crystal & method & remark & log10 k_fwd (s⁻¹) at 200 °C & log10 k_fwd (s⁻¹) at 300 °C & log10 k_fwd (s⁻¹) at 400 °C & 300 °C reverse rate constant per site at unit coverages, log10(k/s⁻¹) \\
\hline
splitting of CCHCHCC* into co-products CHCC* and CHC* on the (111) face of copper & harmonic transition-state theory on optB88-vdW//rev-vdW-DF2 & the same calculation in rev-vdW-DF2 missed its lab check on barriers & -7.5 & -3.8 & -1.2 & 8.3 \\